Computed values

compound & system & functional & remark & ¹⁷O C_Q [MHz] \\
\hline
non-crystalline In-Ga oxide of metal composition In:Ga = 2:1 & O atom (bonded to 4 In; 2.91 Å from the defect) at interstitial H (charge +1; as a hydroxyl; nearest metals Ga at 2.3 Å, In at 2.4 Å, Ga at 2.6 Å, In at 3.0 Å and In at 3.4 Å) & LAK on r²SCAN geometries & such values missed their lab check; a learned potential made the glass & -1.85 \\
amorphous In-Ga-Zn-O (In:Ga:Zn = 2:3:1) & O atom (bonded to 3 Ga; to 2 Ga and 1 Zn without the defect; 3.79 Å from the defect) at an O vacancy holding two H (charge 0; as two H on metals; the missing O was bonded to 1 In and 2 Ga; nearest metals In at 1.9 Å, Ga at 2.0 Å, Ga at 2.5 Å, Ga at 3.2 Å and Ga at 3.6 Å) & HSE06 on r²SCAN geometries & such values missed their lab check; a learned potential made the glass; includes a lasting rearrangement of the glass; the sign means little, as η is near 1 & -3.92 \\